Calculated properties

Within r²SCAN+rVV10, one N2 molecule in a-CaMgSi₂O₆ (at one cell's bottleneck, in a ring of 2 Ca, 1 Mg, 3 Si and 6 O atoms, centred 1.46 Å from the nearest atom of the undisturbed glass, closest contact N to O 2.38 Å) (remark: a learned potential made the glass; bonds of the glass change; a lower path may be missing) is found to have a length of the hop over the barrier of 4.4 Å, a largest net move of an atom of the glass in the hop over the barrier of 1.1 Å, a barrier of that single hop from its shallower side (at coarser settings) of 0.38 eV and a barrier of that single hop from its deeper side (at coarser settings) of 1.99 eV.

Within r²SCAN+rVV10, one Ar atom in amorphous Y2Si2O7 (at one cell's bottleneck, in a ring of 3 Y, 2 Si and 5 O atoms, centred 1.37 Å from the nearest atom of the undisturbed glass, closest contact Ar to O 2.49 Å) (remark: a learned potential made the glass; bonds of the glass change) is found to have a length of the hop over the barrier of 5.7 Å, a largest net move of an atom of the glass in the hop over the barrier of 1.0 Å, a barrier of that single hop from its shallower side (at coarser settings) of 0.76 eV and a barrier of that single hop from its deeper side (at coarser settings) of 2.51 eV.

Within r²SCAN+rVV10, one triplet O2 molecule in amorphous Ta2O5 (at one cell's bottleneck, in a ring of 6 Ta and 6 O atoms, centred 1.67 Å from the nearest atom of the undisturbed glass, closest contact O to O 2.32 Å) (remark: a learned potential made the glass; bonds of the glass change; the search can miss sites where the gas takes an electron or reacts) is found to have a length of the hop over the barrier of 2.9 Å, a largest net move of an atom of the glass in the hop over the barrier of 0.4 Å, a barrier of that single hop from its shallower side (at coarser settings) of 0.07 eV and a barrier of that single hop from its deeper side (at coarser settings) of 0.50 eV.

One HF molecule in amorphous As2Se3 (at one cell's bottleneck, centred 2.24 Å from the nearest atom of the undisturbed glass, closest contact H to Se 2.04 Å) was studied in r²SCAN+rVV10 (remark: a learned potential made the glass; a lower path may be missing), where its length of the hop over the barrier equals 3.3 Å, its largest net move of an atom of the glass in the hop over the barrier equals 1.1 Å, its barrier of that single hop from its shallower side (at coarser settings) equals 0.39 eV and its barrier of that single hop from its deeper side (at coarser settings) equals 0.51 eV.

One N2 molecule in a-TiO₂ (at one cell's bottleneck, in a ring of 5 Ti and 5 O atoms, centred 1.59 Å from the nearest atom of the undisturbed glass, closest contact N to O 2.25 Å) was studied in r²SCAN+rVV10 (remark: a learned potential made the glass; bonds of the glass change), where its length of the hop over the barrier equals 4.9 Å, its largest net move of an atom of the glass in the hop over the barrier equals 0.4 Å, its barrier of that single hop from its shallower side (at coarser settings) equals 1.62 eV and its barrier of that single hop from its deeper side (at coarser settings) equals 2.71 eV.

Within r²SCAN+rVV10, one Ar atom in a-WO₃ (at one cell's bottleneck, centred 2.92 Å from the nearest atom of the undisturbed glass, closest contact Ar to O 2.99 Å) (remark: a learned potential made the glass; its cells are open ones, with large voids) is found to have a length of the hop over the barrier of 4.6 Å, a largest net move of an atom of the glass in the hop over the barrier of 0.0 Å, a barrier of that single hop from its shallower side (at coarser settings) of 0.10 eV and a barrier of that single hop from its deeper side (at coarser settings) of 0.12 eV.

One triplet O2 molecule in a-TiSi₂O₆ (at one cell's bottleneck, in a ring of 1 Ti, 7 Si and 8 O atoms, centred 1.69 Å from the nearest atom of the undisturbed glass, closest contact O to O 2.51 Å) was studied in r²SCAN+rVV10 (remark: a learned potential made the glass; the search can miss sites where the gas takes an electron or reacts), where its length of the hop over the barrier equals 6.0 Å, its largest net move of an atom of the glass in the hop over the barrier equals 0.7 Å, its barrier of that single hop from its shallower side (at coarser settings) equals 0.76 eV and its barrier of that single hop from its deeper side (at coarser settings) equals 0.90 eV.